Calculated properties

Task: estimate the r2SCAN meta-GGA result for a (103) slab of Nb2Sn [I4/mmm, No. 139].
Answer: γ_surf 1.79 J m-2

Q: What does r2SCAN meta-GGA give for a (10-1) slab of K2AuHg [P2_1/m, No. 11]?
A: The γ_surf is 0.16 J m-2.

Q: What does r2SCAN meta-GGA give for the (102) surface of Fe11Si5 [I4/mmm]?
A: The γ_surf is 1.90 J m-2.

Q: What does r2SCAN meta-GGA give for a (012) slab of Hf2CoP [P2_1/m, No. 11] (non-spin-polarized)?
A: The γ_surf is 1.76 J m-2.

Q: What does r2SCAN meta-GGA give for a (10-11) slab of Li5MgPb3 [P6_3/mcm, No. 193]?
A: The γ_surf is 0.57 J m-2.

Q: What does r2SCAN meta-GGA give for a (101) slab of Ta2Ga [I4/mcm, No. 140]?
A: The γ_surf is 2.64 J m-2.

Task: estimate the r2SCAN meta-GGA result for a (210) slab of HgZn3Te4 [Pmn2_1, No. 31].
Answer: γ_surf 0.23 J m-2

Q: What does r2SCAN+rVV10 give for a (0001) slab of Bi4Sb3Te [P-3m1, No. 164]?
A: The γ_surf is 0.22 J m-2.

Q: What does r2SCAN+U give for a (010) slab of Zn16W7MoO32 [C2, No. 5]?
A: The γ_surf is 0.30 J m-2.

Task: estimate the r2SCAN meta-GGA result for a (001) slab of Hf15AuC8N8 [P1, No. 1].
Answer: γ_surf 1.97 J m-2

Q: What does r2SCAN+rVV10 give for a (221) slab of ThOsB4 [Cmmm, No. 65]?
A: The γ_surf is 2.32 J m-2.

Q: What does r2SCAN meta-GGA give for the (001) surface of Y4Pb2C [I4/mmm]?
A: The γ_surf is 0.61 J m-2.

Task: estimate the r2SCAN meta-GGA result for a (11-21) slab of MnRuAs [P-62m, No. 189].
Answer: γ_surf 1.27 J m-2

Task: estimate the r2SCAN meta-GGA result for a (331) slab of ZrRuTe [F-43m, No. 216] (remark: may be polar).
Answer: γ_surf 1.57 J m-2

Task: estimate the r2SCAN+rVV10 result for a (120) slab of HgN3 [P2_1/c, No. 14].
Answer: γ_surf 0.28 J m-2

Task: estimate the r2SCAN+rVV10 result for the (221) surface of K2TiO3 [Cmcm].
Answer: γ_surf 0.70 J m-2

Q: What does r2SCAN meta-GGA give for a (21-31) slab of LaSi2 [P6/mmm, No. 191]?
A: The γ_surf is 0.78 J m-2.

Task: estimate the r2SCAN meta-GGA result for a (100) slab of Zn15PbGe16As8P24 [P1, No. 1] (remark: may be polar).
Answer: γ_surf 0.89 J m-2

Task: estimate the r2SCAN meta-GGA result for a (100) slab of ZrHg [P4/mmm, No. 123].
Answer: γ_surf 1.56 J m-2

Q: What does r2SCAN meta-GGA give for the (001) surface of Zr2SnO5 [Pmmn]?
A: The γ_surf is 0.50 J m-2.

Q: What does r2SCAN+U+rVV10 give for a (20-1) slab of Cs4Cu3F10 [C2/m, No. 12]?
A: The γ_surf is 0.28 J m-2.

Task: estimate the r2SCAN+rVV10 result for a (20-21) slab of WC-type ZrSe.
Answer: γ_surf 1.77 J m-2

Q: What does r2SCAN+rVV10 give for the (30-1) surface of Cu2Ga2Te3S [C2]?
A: The γ_surf is 0.56 J m-2.

Task: estimate the r2SCAN meta-GGA result for a (131) slab of Au2Ga [Cmc2_1, No. 36].
Answer: γ_surf 0.66 J m-2

Q: What does r2SCAN meta-GGA give for a (001) slab of LiIrO3 [Pmma, No. 51]?
A: The γ_surf is 0.76 J m-2.

Task: estimate the r2SCAN meta-GGA result for a (10-2) slab of Pd6P [P2_1/c, No. 14].
Answer: γ_surf 1.46 J m-2

Q: What does r2SCAN meta-GGA give for a (130) slab of Fe3Al2Si4 [Cmcm, No. 63] (non-spin-polarized)?
A: The γ_surf is 2.19 J m-2.

Task: estimate the r2SCAN meta-GGA result for the (10-10) surface of PrPd3Zn2 [P6/mmm].
Answer: γ_surf 1.33 J m-2

Task: estimate the r2SCAN meta-GGA result for a (102) slab of Nb3WMo6 [P2_1/m, No. 11].
Answer: γ_surf 3.23 J m-2

Q: What does r2SCAN meta-GGA give for the (101) surface of Ta4VGe3 [I4/mcm]?
A: The γ_surf is 1.98 J m-2.

Q: What does r2SCAN meta-GGA give for a (10-11) slab of Ba8La15LuO32 [R-3m, No. 166] (remark: may be polar)?
A: The γ_surf is 1.04 J m-2.

Task: estimate the r2SCAN+rVV10 result for a (001) slab of Sr7Bi3O2 [I4/mmm, No. 139].
Answer: γ_surf 0.46 J m-2